Calculated properties

formula & space group & case & theory & net spin on all the Hf atoms [electrons] & net spin on all the Mo atoms [electrons] & net spin on all the O atoms [electrons] \\
\hline
monoclinic HfO2 & P21/c & Mo on Hf's site, charge +1, spin 1/2, about C1 symmetry & r2SCAN on HSE06 geometries & 0.03 & 0.81 & 0.16 \\